According to DFT-HSE06, rhombohedral Al2 Cl8 Li1 Rb1 in R-3 has a computed band gap of 7.03 eV. According to DFT-HSE06, NiMn(SeO4)2 in P-3m1 has a computed band gap of 4.13 eV. At the r²SCAN+U level, tetragonal Cl6 In1 Pu1 Sn1 in P4_2nm shows a computed band gap of 1.60 eV. According to DFT-r2SCAN, monoclinic Al1 B2 Bi1 O6 in C2 has a computed band gap of 4.64 eV.